First-principles data

[vdW-DF-cx] rhombohedral ScInN2 (R-3m): calculated band gap = 1.9 eV
[rev-vdW-DF2] rhombohedral TiNb2Se6 (R-3): calculated band gap = 0.0 eV
[HSE06] GaSb, sheet: calculated band gap = 0.0 eV
[GW (G0W0@PBE)] hexagonal diamond (C), +2% equibiaxial strain in (0001), other strain components zero: calculated band gap = 4.6 eV [lab value: unstrained C (diamond): band gap = 5.5 eV (indirect, CVD diamond, EELS)]
[GW (G0W0@PBE)] hexagonal MoSeTe (P-6m2): calculated band gap = 1.0 eV
[PBE0@PBE] rhombohedral SO3 (R-3c): calculated band gap = 3.8 eV
[optB88-vdW] tetragonal ZnSnO2 (P4mm): calculated band gap = 1.6 eV
[HSE06] tetragonal NaLaSn2O6 (P4/mmm): calculated band gap = 3.3 eV